Task: estimate the GFN1-xTB (tight binding) result for In2PAs (No. 115) ((001) biaxial strain, ε = +1%).
Answer: strain energy per atom 0.974 meV per atom and mean in-plane stress σ∥ (positive = tensile) 0.583 GPa

Q: What does rigid-ion Morse (force field) give for MgZnO2 (No. 123) ((001) biaxial strain, ε = -0.75%)?
A: The strain energy per atom is 1.106 meV per atom and the mean in-plane stress σ∥ (positive = tensile) is -2.626 GPa.